Simulation summary

## berlinite (AlPO$_4$), -1.6% biaxial strain in the (0001) plane
PBE results
calculated min. direct gap: 5.853 eV

## ZrNbGeSi (R3m)
PBE results
average DOS within approximately ±0.2 eV of the Fermi level: 0.593 states/eV per atom
Fermi-surface average of v$_F$: 3.552 10⁵ m/s

## Pb$_2$MgMoO$_6$ (I4/m)
PBE results
lowest zone-centre optic mode frequency (negative when imaginary): -65.39 cm^-1
one-third of the trace of the high-frequency dielectric tensor: 7.155
long-wavelength refractive index n$_∞$ averaged over polarisation directions: 2.675
birefringence Δn (n$_e$ − n$_o$): 0.015

## CsCl-type PdAl, +0.5% biaxial strain in the (110) plane
PBE results
average DOS within approximately ±0.2 eV of the Fermi level: 0.322 states/eV per atom
Fermi-surface average of v$_F$: 10.39 10⁵ m/s
E$_{strain}$: 0.544 meV per atom
mean biaxial stress (tension positive): 1.238 GPa

## Fe$_5$Ni$_3$ (C222)
PBEsol results
average DOS within approximately ±0.2 eV of the Fermi level: 0.911 states/eV per atom
spin polarization near the Fermi level: -43.20 %
largest atomic spin magnetic moment: 2.545 μ_B

## Mg$_2$SiO$_4$ (I4/mmm)
GW (G0W0@PBE) results
calculated energy gap: 5.77 eV
expt.: Mg2SiO4 (forsterite, Pnma): band gap 8.8 eV

## CrMn$_2$Se$_3$ (C2/m)
PBEsol results
average DOS within approximately ±0.4 eV of the Fermi level: 0.501 states/eV per atom
spin polarization near the Fermi level: -46.10 %
largest atomic spin magnetic moment: 3.675 μ_B

## Y$_5$AlN$_6$ (P-6m2)
PET-OMat-S (machine-learned potential) results
V/N: 16.3 Å^3/atom

## AgPd$_2$CrO$_4$ (C2/c)
PBE+U results
a: 9.808 Å
cell length b: 4.988 Å
length of lattice vector c: 9.679 Å
β angle of the conventional unit cell: 115.0 deg

## TiTaWMo (Cmm2), -1.6% biaxial strain in the (010) plane
PET-OMAD-S (machine-learned potential) results
V/N: 15.8 Å^3/atom

## Sn$_2$CO$_6$ (C2)
HSEsol results
calculated min. direct gap: 3.417 eV

## PtCoNi$_2$Si$_8$ (P4mm)
optB88-vdW results
calculated energy gap: 0.00 eV